When polar o-HfO2 with 6.25% of the cations replaced by Sc and 1.56% of the O sites left vacant as compensation (cell and ions relaxed to zero stress, single Hf30Sc2O63 SQS cell) is calculated with r2SCAN+rVV10, the mean net Bader charge of Sc is 2.12 e, the mean net Bader charge of Hf is 2.73 e and the mean net Bader charge of O is -1.37 e.

When tetragonal (P42/nmc) HfO2 with Sc on 12.5% of the cation sites and compensating vacancies on 3.12% of the O sites (clamped to the polar phase's (111) plane at +2% biaxial strain, in its own lowest orientation, one quasi-random Hf28Sc4O62 cell) is calculated with r2SCAN+rVV10 (remark: the tetragonal cell is distorted, and is tetragonal only on average), the mean net Bader charge of Sc is 2.12 e, the mean net Bader charge of Hf is 2.73 e and the mean net Bader charge of O is -1.37 e.

When P21/c HfO2 with 6.25% of the cations replaced by Sc, charge-balanced by O vacancies at 1.56% site concentration (Hf30Sc2O63 SQS supercell, one configuration, matched to the polar phase's (111) plane at -3% biaxial strain, own lowest-energy orientation) is calculated with r2SCAN+rVV10 (remark: the monoclinic phase is strongly distorted), the mean net Bader charge of Sc is 2.10 e, the mean net Bader charge of Hf is 2.72 e and the mean net Bader charge of O is -1.36 e.

We ran r2SCAN+rVV10 on polar o-ZrO2 with 6.25% of the cations replaced by Sc and 1.56% of the O sites left vacant as compensation ((111) epitaxial film, +3% biaxial strain, alloy modeled by one Zr30Sc2O63 SQS) (remark: the polar phase is strongly distorted) and found that its mean net Bader charge of Sc is 2.12 e, its mean net Bader charge of Zr is 2.69 e and its mean net Bader charge of O is -1.35 e.

When Hf0.5Zr0.5O2 in the tetragonal P42/nmc structure with Sc replacing 6.25% of the cations, charge-balanced by vacancies on 1.56% of the O sites (Hf15Zr15Sc2O63 SQS supercell, one configuration, matched to the polar phase's (001) plane at -1% biaxial strain, own lowest-energy orientation) is calculated with r2SCAN+rVV10, the mean net Bader charge of Sc is 2.13 e, the mean net Bader charge of Hf is 2.73 e, the mean net Bader charge of Zr is 2.70 e and the mean net Bader charge of O is -1.36 e.

When AlN:Sc (layered hexagonal, planarity enforced, 41.7% of cation sites, adjacent (0001) planes filled sequentially) (fully relaxed Al28Sc20N48 supercell) is calculated with r2SCAN+rVV10, the mean net Bader charge of Sc is 1.88 e, the mean net Bader charge of Al is 2.50 e and the mean net Bader charge of N is -2.24 e.

When Sc-doped polar orthorhombic (Pca2_1) Hf0.5Zr0.5O2 with Sc on 6.25% of cation sites, compensating vacancies on 1.56% and uncompensated vacancies on 1.56% of the O sites (cell and ions relaxed to zero stress, single Hf15Zr15Sc2O62 SQS cell) is calculated with r2SCAN+rVV10, the mean net Bader charge of Sc is 2.12 e, the mean net Bader charge of Hf is 2.72 e, the mean net Bader charge of Zr is 2.61 e and the mean net Bader charge of O is -1.36 e.